DFT results

1. 4-layer WSe₂ with AbA BcB CaC AbA stacking, site order bottom to top, uppercase = anion, symmetric double-gate doping, T_el = 300 K, fixed ions, ΔV = V_vac(top) − V_vac(bottom), each extrapolated to the midplane of the outermost atoms: rev-vdW-DF2 with spin-orbit coupling (remark: the same calculation in r2SCAN+rVV10 missed its lab check) electrostatic potential step with 3×10¹³ electrons per cm² -27.7 mV
2. AbA-CaC-AbA polytype of 3-layer MoSe₂, site order bottom to top, uppercase = anion, symmetric double-gate doping, T_el = 300 K, fixed ions, ΔV = V_vac(top) − V_vac(bottom), each extrapolated to the midplane of the outermost atoms: LDA (remark: the same calculation in r2SCAN+rVV10 missed its lab check) electrostatic potential step with 3×10¹³ electrons per cm² 0.0 mV
3. 3-layer stack of InSe in AbbA CaaC AbbA stacking, site order bottom to top, uppercase = anion, symmetric double-gate doping, T_el = 300 K, fixed ions, ΔV = V_vac(top) − V_vac(bottom), each extrapolated to the midplane of the outermost atoms: r²SCAN+rVV10 (remark: this method missed its lab check) electrostatic potential step with 3×10¹³ electrons per cm² 0.0 mV